Crystal & System & Theory & Remark & Quadrupole coupling C_Q of ¹⁷O [MHz] & Field-gradient asymmetry η \\
\hline
low-density a-InGaZnO$_4$ (ρ = 4.75 g/cm³) & O atom (bonded to 2 In and 1 Ga; 1.91 Å from the defect) at interstitial H (charge -1; as a hydroxyl; nearest metals Ga at 2.3 Å, Zn at 2.4 Å, In at 2.6 Å, Zn at 2.9 Å and In at 3.0 Å) & r2SCAN meta-GGA & such values missed their lab check; a learned potential made the glass; metals trap two of the electrons, and in HSE06 such forms are almost never as stable as charge +1 & 4.68 & 0.67 \\